Simulation summary

According to r²SCAN+D4, Ga2ZrI6 in R-3 has an enthalpy of formation of -0.8 eV/atom.

At the r²SCANh level, Sr₄Bi₆O₁₉ in I23 shows an enthalpy of formation of -1.5 eV/atom.

According to DFT-r2SCAN, pyrite-type magnesium ditelluride has an incompressibility of 41 GPa.

According to r²SCAN+rVV10, InGa₂N₃ in Cmc2₁ has a modulus of rigidity of 90 GPa and a Young's modulus E of 231 GPa.

According to DFT-r2SCAN, Ti₃V₂N₃ in I4/mmm has an enthalpy of formation of -1.5 eV/atom.

At the r²SCAN+rVV10 level, BiRuO₅ in P1 shows a maximum atomic magnetic moment μ_max of 0.43 Bohr magnetons, a net magnetization of 0.00 T and an energy of the lowest non-ferromagnetic order relative to the ferromagnetic state of -2 meV per magnetic atom.

At the r²SCAN+rVV10 level, CoCdIn2 in P42/mnm (remark: the magnetic order is undecided) shows a maximum atomic magnetic moment μ_max of 0.57 Bohr magnetons, a net magnetization of 0.00 T, a magnitude of the spin polarization at the Fermi level of 0.00 % and an energy of the lowest non-ferromagnetic order relative to the ferromagnetic state of -2 meV per magnetic atom.

According to DFT-r2SCAN, Ag₃SbO₄ in P4₁22 has a calculated density of 7.58 g/cm³, a decomposition energy (negative if stable) of 6 meV per atom and a cohesion energy of 3.59 eV/atom.